Calculated properties

ordered BaZr0.5Ti0.5N2 (space group P4mm, No. 99), -1.2% (001) biaxial strain; MACE-MPA-0 (machine-learned potential); ΔE vs. the undeformed cell 3.303 meV per atom; mean biaxial stress (tension positive) -2.521 GPa
mercury phosphide HgP2 (space group Pna21, No. 33), uniaxial strain ε = +1.5% along [001]; r2SCAN; a-axis lattice constant 9.834 Å; unit cell dimension b 5.415 Å; unit-cell parameter c 5.229 Å; theoretical density 6.263 g/cm^3; mean nearest-neighbour (NN) spacing 2.289 Å; minimum distance from P to its nearest neighbors 2.179 Å
HfMo2N2 (space group Immm); r2SCAN; volume 12.0 Å³/atom
silver titanium telluride Ag4TiTe4 (space group I-42m, No. 121), -3% (110) biaxial strain; HISS+SOC; calculated Eg 1.55 eV
ordered Hg0.25Zn0.75S0.5Se0.5 (space group Pmm2, No. 25); rSCAN; formation energy -0.72 eV per atom
V-Al-Zn compound V2Al3Zn3 (space group C222, No. 21); WC (remark: doubtful: it includes the strain energy of another functional's geometry); enthalpy of mixing ΔH_mix from the I4/mmm end members VAl3 and VZn3 -1.943 meV per atom
ScSi2 (space group Cmcm), on the lattice of ScGe2; optB86b-vdW; near-Fermi-level density of states (DOS, window half-width ≈ 0.2 eV) 0.425 states/eV per atom
Hf-Pt compound Hf5Pt3 (space group P-4m2, No. 115); PET-MAD-S 1.6 (machine-learned potential); bulk modulus K 153 GPa
aluminum bismuth selenide AlBiSe (space group P21/m, No. 11), uniaxial strain ε = +2.4% along [010]; rVV10; calculated Eg 0.64 eV
MoCoAl5 (space group P4/mmm); PET-OMat-S (machine-learned potential); volume 15.0 Å³/atom
barium lanthanum ruthenium oxide Ba2LaRuO6 (space group P-1, No. 2); LDA (remark: not the ground state; doubtful: it includes the strain energy of another functional's geometry); formation energy -2.75 eV per atom
cinnabar-type CdTe, +2.4% equibiaxial strain in (10-10), other strain components zero; r2SCAN; lowest optical phonon frequency at Γ (imaginary shown as negative) 24.10 cm-1
Sn2O3 (space group P21/c), -0.75% biaxial strain in the (001) plane; PBEsol; volume 13.8 Å³/atom
aluminum bismuth selenide Al2BiSe (space group R-3m, No. 166); PBEsol; bulk modulus K 63 GPa
L12 Pt3Al, -3.6% (001) biaxial strain; WC; near-Fermi-level density of states (DOS, window half-width ≈ 0.2 eV) 0.649 states/eV per atom; average electron speed at the Fermi level 3.884 10⁵ m/s
tungsten zinc oxide W2ZnO4 (space group Fd-3m, No. 227), -0.75% (111) biaxial strain; PET-MAD-S 1.6 (machine-learned potential) (remark: without LO-TO splitting); maximum zone-center phonon frequency (no LO-TO splitting) 713 cm-1